Computed values

With LDA, we obtain for Nb₃GeO₆ [P6₃22] (+1.6% biaxial strain in the (0001) plane, other dimensions held) a density of states within about 0.4 eV of the Fermi level of 0.427 states/eV per atom.
With PBEsol, we obtain for AgTiSnS4 [Imma] (-1% uniaxial strain along [001]) a density of states within about 0.4 eV of the Fermi level of 0.325 states/eV per atom, an energy relative to the unstrained cell of 0.376 meV/atom and a uniaxial stress, positive in tension of -0.543 GPa.
Calculations on SnTiSe₄ [P-42c] (at 4.5 GPa) with rSCAN yield a density of states within about 0.4 eV of the Fermi level of 0.181 states/eV per atom.
Calculations on W6Cu7 [R-3m] (+3% uniaxial strain along [1-100]) with r²SCAN+SOC yield a density of states within about 0.4 eV of the Fermi level of 0.630 states/eV per atom.
Calculations on Hf₃Sc₃Rh₄In₆ [Amm2] with LDA yield a density of states within about 0.4 eV of the Fermi level of 0.572 states/eV per atom.
Calculations on ZrTi4Se10 [P-3m1] (at 1 GPa) with rVV10 yield a density of states within about 0.4 eV of the Fermi level of 0.396 states/eV per atom.
Calculations on Si₆CSn₄Ge [P1] (-0.5% biaxial strain in the (010) plane) with PBEsol yield a density of states within about 0.4 eV of the Fermi level of 0.111 states/eV per atom, an energy relative to the unstrained cell of 0.599 meV/atom and a mean in-plane stress, positive in tension of -0.837 GPa.
With LDA+SOC, we obtain for TiIrGe [Pnma] a density of states within about 0.4 eV of the Fermi level of 0.700 states/eV per atom.